{"compound": "VFeBeGa", "space_group": "#216", "method": "r²SCAN", "electrons per atom (filled shells, Ga 4p)": 2.4, "band centre from the Fermi level (filled shells, Ga 4p) [eV]": -4.33}
{"compound": "Ti3Se4", "space_group": "#176", "method": "r²SCAN", "electrons per atom (filled shells, Ti 3d)": 2.9, "band centre from the Fermi level (filled shells, Ti 3d) [eV]": -2.38, "electrons per atom (filled shells, Se 4p)": 4.6, "band centre from the Fermi level (filled shells, Se 4p) [eV]": -3.97}